InGa6As5Sb2 (Imm2), (001) in-plane biaxial strain of +1% by PET-OMAD-S (machine-learned potential) => energy relative to the unstrained cell 1.232 meV/atom, mean in-plane stress, positive in tension 0.775 GPa
CuC2N3 (Cmcm), +2% equibiaxial strain in (001), other strain components zero by vdW-DF3-opt1 (remark: doubtful: it relaxed to a cell whose proportions differ from the given one's by over 8%) => energy relative to the unstrained cell 0.135 meV/atom, mean in-plane stress, positive in tension 0.622 GPa
Cd3Zn2Se3STe (Cm), uniaxial strain ε = +1% along [010] by Stillinger-Weber (force field) => energy relative to the unstrained cell 0.656 meV/atom, uniaxial stress, positive in tension 0.808 GPa
zinc-blende AlSb, +2.4% equibiaxial strain in (110), other strain components zero by r²SCAN => energy relative to the unstrained cell 13.77 meV/atom, mean in-plane stress, positive in tension 2.951 GPa